rev-vdW-DF2 gives the reaction Ru(acac)2(CO)2* + O* → Ru(CH3C(O)CHC(CH2)O)(acac)(CO)2* + OH* on Ru(10-11) (acac: acetylacetonate) a C-H distance in the transition state (breaking bond) of 1.51 Å, a H-O distance in the transition state (forming bond) of 1.18 Å, a magnitude of the transition state's imaginary frequency (rigid slab) of 1177 cm-1, a net Bader charge on the adsorbate in the transition state of -2.46 e and a zero-point correction to the forward barrier of -0.10 eV.
rev-vdW-DF2 gives subsurface interstitial H under the Si/Ti-terminated C54-TiSi2(131) surface (axes a < b < c, the most weakly bound atom of an adsorbed layer of 9.5 H atoms/nm² (7 per cell), with the others left on the surface, most stable site 2.15 to 4.3 Å deep) a largest displacement of a host atom (in the cell, from all its H atoms together) of 0.33 Å and a strain energy of the host lattice (in the cell, from all its H atoms together) of 0.84 eV.
r2SCAN ΔSCF on r2SCAN+rVV10 geometries gives a surface Si atom (bonded to 3 Co and 3 Si, and to O of the adsorbate; 0.1 Å below the adsorbate-free surface's top heavy atom; one of 3 alike) beside intact adsorbed Ti(OMe)4 on adsorbate-free CoSi2(111) cut to expose an intact Si-Co-Si sandwich layer (coverage 0.91 per nm²) (remark: its lab check passed, but had no case like this) a core-level Si 2p3/2 binding energy (from the Fermi level, calibrated to one measured line) of 99.73 eV, a core-level Si 2p3/2 binding-energy shift (relative to the substrate's own line) of 0.34 eV, an initial-state part of the Si 2p3/2 shift (relative to the substrate's own line) of 0.27 eV and a final-state (screening) part of the Si 2p3/2 shift (relative to the substrate's own line) of 0.07 eV.
r2SCAN on r2SCAN+rVV10 geometries predicts that a C atom (bonded to 2 H, O and C) of intact adsorbed EtOH on clean 4H-SiC (11-20) (coverage 0.93 per nm²) (remark: at best metastable, as a reacted form is lower) has a Bader charge of C (ground state) of 0.43 e.
one-shot HSE06 on r2SCAN+rVV10 orbitals and geometries gives a free-standing (101) slab of polar orthorhombic (Pca21) ZrO2 with 8 cation layers (polar axis c, with 3 × (O added as a peroxide) on each face per 37 Å² cell) (remark: not checked against measurements; the bare film is only metastable) a change in ionisation energy from the bare film (from the bulk band edge, mean of both faces) of 1.27 eV.
HSE06 predicts that a Ga–vacancy defect pair (Ga_Ti–Va_O) in rutile (titanium(IV) oxide) (charge +2, spin 1/2, about C1 symmetry, nucleus: O with 1 Ga at 2.02 Å and 2 Ti at 2.14 to 2.18 Å, with the most spin) has a principal ¹⁷O hyperfine value (smallest in size) of 77.5 MHz, a principal ¹⁷O hyperfine value (middle in size) of 79.3 MHz, a principal ¹⁷O hyperfine value (largest in size) of -319 MHz and a core-polarization part of the isotropic ¹⁷O hyperfine coupling of 114 MHz.
ωB97M-V/SMD//B3LYP-D4 gives the aqueous acid-hydrolysis intermediate for In-As bond cleavage in the InAs cluster model In(OH)2(H2O)-AsH2 with H3O⁺ (6 further explicit waters, etchant at 1 mol/L, hydrolysis; at this point: with the bond whole and no new group other than water on the metal) a In-As Wiberg bond order (bond to the leaving group) of 0.51, an intrinsic atomic orbital charge on the central In of 1.46 e and an intrinsic atomic orbital charge on the leaving As of 0.30 e.
HSE06 on r2SCAN+rVV10 geometries gives Pca2₁ ZrO2 with 6.25% V on cation sites and 3.12% N on anion sites (stress-free, one quasi-random Zr30V2O62N2 cell, uniform polarization reversal through the tetragonal structure) (remark: not checked against measurements) a switching barrier of 50.2 meV per formula unit.
r²SCAN predicts that a Zn atom (with a share of the trapped electrons; neighbours O at 1.96, 2.01 and 2.21 Å; nearest metal Ga at 2.38 Å; 1.82 Å from the defect) at an O vacancy with one H 4.0 Å away (charge -1; as H on metal; the missing O was bonded to 2 Ga and 2 Zn; the metals nearest to the vacant site are Ga at 1.3 Å, Zn at 1.8 Å, Zn at 2.1 Å, Zn at 3.2 Å and Zn at 3.4 Å) in amorphous gallium zinc oxide with an atomic Ga:Zn ratio of 1:1 (remark: such values missed their lab check; a learned potential made the glass; metals trap two of the electrons) has a quadrupole coupling C_Q of ⁶⁷Zn of 20.8 MHz and a field-gradient asymmetry η of 0.71.
RPBE//r2SCAN+rVV10 predicts that the etch step *Zn + *OH + HF(g) + NH3(g) → *Zn-F + H2O(g) + NH3(g) (HF turning OH into H2O, with NH3 as the proton's relay, with its F going to Zn) on amorphous InGaZnO4 with 6.9 OH per nm² (1.16 nm² cell) (remark: not checked against measurements; a better way to the gas may need less; a higher saddle may lie on the way; one patch of a glass that a learned potential made; the saddle covers only a later part of the step; the surface is metastable, as it has a lower form) has an overall barrier (largest rise from any state to a later one, desorption included) of 1.19 eV.
rev-vdW-DF2 gives the reaction Ni(CH2CHCH2)2* → Ni(CH2CHCH2)(CH2CHCH)* + H* on Si-terminated NiSi2(111) precovered with 7.8 H per nm² (1.15 nm² cell) (remark: this method missed its lab check on clean surfaces' barriers; the barrier may be too high, as the path starts above the reactants' lowest state; the layer rearranges into a higher form than its reference, and a lower one may exist) an energy of the transition state relative to the gas-phase reactant of 0.15 eV and an energy of the transition state less that on the clean surface, both relative to the gas of 1.70 eV.
r²SCAN predicts that the recoil ejection of HfCl from the surface of rearranged form of bare monoclinic HfO2(001), then modified (added HCl: 5.7 per nm²) (kick along the outward normal to the group HfCl as a whole, which has 5 Hf-O and 1 Hf-Cl bonds to the surface and whose Hf lies 2.21 Å below the highest atom, 1.06 nm² cell at 0 K) has a mean length of its Hf-O bonds to the surface (before the kick) of 2.13 Å, a length of its Hf-Cl bond to the surface (before the kick) of 2.58 Å, a Hf-Cl bond length within the group (before the kick) of 2.58 Å, a total Bader charge of the group (before the kick) of 1.89 e, a Bader charge of the kicked Hf (before the kick) of 2.60 e and a mean Bader charge of the Cl bonded to it (before the kick) of -0.67 e.
r2SCAN on HSE06 geometries gives Co on La's site in hexagonal La2O3 [P-3m1] (charge -2, spin 1, about C1 symmetry, nucleus: Co with 3 O at 1.91 to 2.29 Å and 2 La at 3.08 to 3.10 Å, part of the defect and with the most spin) a net spin on the atom (in its Voronoi cell) of 1.949 electrons.
r²SCAN gives Ga substituting for Si near the SiO2/GaN interfaces on both polar faces (2.5 Å into the amorphous SiO2 from interface 1, the Ga face, (0001), of GaN against SiO2, at a site bonded to 4 O, Fermi level at the VBM of GaN, against α-Ga and Si) (remark: one site in one model; not checked against measurements) a formation energy (charge -1) of 5.90 eV.
RPBE//r2SCAN+rVV10 gives the etch step O2(g) → 2 O (each on 2 C) (O2 breaking its O-O bond) on free sheet of graphene (1.30 nm² cell) (remark: not checked against measurements; a lower path may exist) an activation barrier (from the adsorbed state) of 3.58 eV, a transition-state energy (relative to the separated reactants) of 3.65 eV, a reverse barrier of 1.36 eV and an overall barrier (largest rise from any state to a later one) of 3.65 eV.
HISS predicts that a Zn–O defect pair (Zn_Si–O_i) in diamond cubic elemental silicon [Fd-3m] (net spin 0 μB at charge 0 and 1 μB at charge -1, in a metastable form at charge 0) (remark: such values missed their lab check) has a vertical emission energy if radiative (electron capture at charge 0) of 0.16 eV, a vertical photoionization energy (electron release from charge -1) of 0.95 eV, a vertical emission energy if radiative (hole capture at charge -1) of 0.48 eV and a vertical photoionization energy (hole release from charge 0) of 1.27 eV.
DD-PBE0 on HSE06 geometries predicts that a Mg–Na defect pair (Mg_Si–Na_i) in alpha-quartz silicon(IV) oxide (charge 0, spin 1/2, about C1 symmetry, nucleus: Na with 6 O at 2.19 to 2.46 Å, part of the defect, 2.46 Å from the atom with the most spin) (remark: the isotropic part lacks core polarization) has an isotropic ²³Na hyperfine coupling a of -2.92 MHz and an axial ²³Na hyperfine coupling b (A∥ = a + 2b) of 0.60 MHz.
RPBE//rev-vdW-DF2 predicts that AlH2(Me-amd) adsorbed on Al-terminated RuAl(100) (Me-amd: N,N'-dimethylacetamidinate) (remark: the same calculation in rev-vdW-DF2 missed its lab check on binding energies) has a harmonic free energy of adsorption at 10 Pa (200 °C) of 0.25 eV.
r²SCAN predicts that cleavage on the (10-10) plane of indium mononitride (InN) [P6_3mc] (wurtzite structure, cut between atomic planes 2.05 Å apart, with In and N outermost on both sides) has a traction (at a rigid opening of 0.15 Å) of 15.8 GPa, a traction (at a rigid opening of 0.3 Å) of 23.0 GPa, a traction (at a rigid opening of 0.45 Å) of 25.1 GPa, a traction (at a rigid opening of 0.6 Å) of 24.5 GPa, a traction (at a rigid opening of 0.8 Å) of 21.7 GPa and a traction (at a rigid opening of 1.05 Å) of 17.1 GPa.
ωB97X-D3(BJ) gives gaseous CoF(iPr-amd)⁻ (triplet, anion of: (N,N'-diisopropylacetamidinato)fluorocobalt) a zero-point energy of 6.672 eV.
LAK on r2SCAN geometries gives an O atom (bonded to 4 Zn; 3.23 Å from the defect) at interstitial H (charge +1; as a hydroxyl; nearest metals Zn at 2.4 Å, Zn at 2.4 Å, Zn at 2.5 Å, Zn at 2.5 Å and In at 3.0 Å) in amorphous indium zinc oxide with an atomic In:Zn ratio of 1:3 (remark: such values missed their lab check; a learned potential made the glass; includes a lasting rearrangement of the glass) a quadrupole coupling C_Q of ¹⁷O of -1.29 MHz.
binary-encounter-Bethe (BEB) theory on G0W0 levels//ωB97X-D3(BJ) predicts that gaseous VH4 (name: vanadium tetrahydride) (remark: not checked against measurements) has a total electron-impact ionization cross section at 70 eV of 5.93 Å², a total electron-impact ionization cross section at 100 eV of 5.76 Å², a total electron-impact ionization cross section at 200 eV of 4.63 Å², a total electron-impact ionization cross section at 500 eV of 2.78 Å² and a total electron-impact ionization cross section at 1000 eV of 1.70 Å².
r2SCAN molecular dynamics gives the recoil ejection of NH from the surface of AlN(10-10) with one OH on each top Al and one H on each top N (kick along the outward normal to the group NH as a whole, which has 3 N-Al bonds to the surface and whose N lies 2.25 Å below the highest atom, 0.93 nm² cell at 0 K, one trajectory after a recoil of 10.84 eV) a force pulling the NH back (at 95.75 fs) of -0.14 eV/Å, a force pulling the NH back (at 124.25 fs) of -0.28 eV/Å and a force pulling the NH back (at 145.25 fs) of 0.02 eV/Å.
HSE06//r2SCAN+rVV10 gives the removal of one surface atom as GeF4(g) on Ge(111), with one H on each top Ge atom, after replacing 7.2 H per nm² by F (1.25 nm² cell) (remark: not checked against measurements; an upper bound; its electronic state is in doubt) a removal energy (at the easiest site found, with any ligands taken from the surface) of 3.88 eV.
rev-vdW-DF2 gives the loss of one H atom from adsorbed CHCHCCHCHCHCCH to the Rh(100) surface, leaving CHCHCCHCHCHCC* and H* a C-H distance in the transition state (breaking bond) of 1.58 Å, a magnitude of the transition state's imaginary frequency (rigid slab) of 797 cm-1, a net Bader charge on the adsorbate in the transition state of -0.85 e and a zero-point correction to the forward barrier of -0.13 eV.
r2SCAN-D4/SMD//B3LYP-D4 gives the aqueous oxidation of the Si-Si bond of SiH-Si under the dimer of a nine-atom cage cut from Si(100) and capped with H (a cluster model of silicon) by peracetic acid (3 further explicit waters, etchant at 1 mol/L, multistep oxidation) (remark: this method missed its lab check) a Gibbs energy barrier at 25 °C (largest rise from the reactants or any minimum reached first) of 75.6 kJ/mol and a log10 of the Eyring rate per bond in s⁻¹ (25 °C, 1 mol/L of etchant) of -0.4.
HSE06 on r2SCAN geometries predicts that a Zn atom (bonded to 4 O; 2.40 Å from the defect) at interstitial H (charge -1; as a hydroxyl; nearest metals Zn at 2.3 Å, Zn at 2.4 Å, In at 2.4 Å, Zn at 2.5 Å and Ga at 3.3 Å) in a-InGaZnO (In:Ga:Zn = 2:1:2) (remark: such values missed their lab check; a learned potential made the glass; it may ionize in a larger cell; metals trap two of the electrons, and in HSE06 such forms are almost never as stable as charge +1) has a quadrupole coupling C_Q of ⁶⁷Zn of -17.4 MHz.
HISS predicts that S on N's site next to a vacancy of Ga in wurtzite GaN [P63mc] (net spin 3 μB at charge +1 and 2 μB at charge 0, in a metastable form at charge 0) (remark: the spin is unsure; this method missed its lab check) has a transition level above valence band (+1/0) of 1.61 eV and a transition level below conduction band (+1/0) of 2.45 eV.
r²SCAN predicts that an Al–Si defect pair (Al_Si–Si_N) in β-trisilicon tetranitride (on the N site with 3 Si neighbours at a mean 1.73 Å, net spin 1 μB at charge +1 and 0 μB at charge 0) (remark: one charge is never the lowest (negative U); the pair isn't bound at some charges) has a mass-weighted displacement ΔQ between the charge states (+1/0) of 1.94 amu^½ Å and a largest displacement of an atom between the charge states (+1/0) of 0.28 Å.
harmonic transition-state theory on RPBE//rev-vdW-DF2 gives the bond-breaking step SiH4* → SiH3* + H* on iodine-precovered molybdenum (110), 6.2 I nm⁻² (1.12 nm² cell) (remark: an adsorbed state may be short-lived; the saddle is mainly another motion than the bond's breaking) a log10 of the backward rate constant in s⁻¹ (300 °C, per site at unit coverages) of 3.1.
G0W0@ωB97X-D3(BJ)//ωB97X-D3(BJ) predicts that gaseous Zn(SiCl3)Cl (name: chloro(trichlorosilyl)zinc) (remark: not checked against measurements) has a binding energy of occupied level 8 (counted from the highest, with levels of like energy grouped) of 14.8 eV, a binding energy of occupied level 9 (counted from the highest, with levels of like energy grouped) of 17.6 eV, a binding energy of occupied level 10 (counted from the highest, with levels of like energy grouped) of 18.4 eV, a binding energy of occupied level 11 (counted from the highest, with levels of like energy grouped) of 18.6 eV, a binding energy of occupied level 12 (counted from the highest, with levels of like energy grouped) of 24.7 eV and a binding energy of occupied level 13 (counted from the highest, with levels of like energy grouped) of 25.5 eV.
optB88-vdW//rev-vdW-DF2 predicts that Al(N(CH3)2)2Cl adsorbed on Al-terminated D0₂₃-ZrAl3(110) (remark: the same calculation in rev-vdW-DF2 missed its lab check on binding energies) has a harmonic free energy of adsorption at 10 Pa (200 °C) of -1.44 eV, a harmonic free energy of adsorption at 10 Pa (300 °C) of -1.12 eV and a harmonic free energy of adsorption at 10 Pa (400 °C) of -0.81 eV.